Task: estimate the r2SCANh result for Mg2TiGeO6 (space group R3) (remark: doubtful: it includes the strain energy of another functional's geometry).
Answer: formation energy referenced to the R-3 phases of MgTiO3 and MgGeO3 25.71 meV per atom